Compound, System, Method, Remark, Transition level above valence band of amorphous La2O3 (+2/+1) [eV]
missing O atom near the interface of amorphous La2O3 with amorphous HfO2, "3.5 Å into the amorphous La2O3 from interface 2, at a site bonded to 4 La", HISS, one site in one model; a nearby site is lower; a lower state of another sort isn't counted; not converged with the cell's size; a lower structure may be missing; the same calculation in HSE06 missed its lab check, 4.15